First-principles data

* YAgS<sub>2</sub>(001) surface in P-42<sub>1</sub>m, #113, thickness t = 4.1 Å: DFT-PBEsol electron affinity 3.6 eV
* Al<sub>4</sub>PAsSb<sub>2</sub>(11-20) surface in P3m1, #156, thickness t = 6.2 Å: EV93 electron affinity 4.1 eV
* InGaBi2 in I-42d, (110) surface, 4.6 Å film: DFT-r2SCAN electron affinity 3.7 eV
* Ca<sub>2</sub>Au<sub>2</sub>PSb(11-20) surface in P3m1, #156, thickness t = 4.4 Å: DFT-HSE06 electron affinity 2.8 eV
* FeBi<sub>2</sub>HfO<sub>6</sub>(010) surface in P2<sub>1</sub>/c, #14, thickness t = 12.0 Å: r²SCAN+rVV10 electron affinity 3.3 eV
* GaAl<sub>3</sub>N<sub>2</sub>P<sub>2</sub>(11-20) surface in P3m1, #156, thickness t = 8.7 Å: DFT-r2SCAN electron affinity 3.9 eV
* CaPb2Te3 in P-3m1, (10-10) surface, 11.8 Å film: DFT-HSE06 electron affinity 3.8 eV
* hexagonal KAuCl₂ (112̄0) in #194, 5.0 Å thick film: MS1 electron affinity 2.1 eV
* Cs2MoOBr5 in I4mm, (100) surface, 15.0 Å film: DFT (LDA) electron affinity 5.1 eV
* ordered In<sub>0.5</sub>Ga<sub>0.5</sub>Te in P-3m1, #164, 2D slab, 2 layers thick: DFT (LDA) electron affinity 4.4 eV
* MgHg<sub>3</sub>S<sub>3</sub>Se(11-20) surface in R3m, #160, thickness t = 4.2 Å: HISS+SOC electron affinity 3.7 eV
* ordered Cs<sub>0.2</sub>Rb<sub>0.8</sub>F(100) surface in C2/m, #12, thickness t = 17.4 Å: DFT-HSE06 electron affinity 1.0 eV